Calculated properties

* Ni$_2$TiBaSb$_2$ [R3m, rhombohedral]: MACE-MPA-0 (machine-learned potential) wavenumber of the lowest-lying optical phonon at the Brillouin zone centre (negative if imaginary) 69.21 1/cm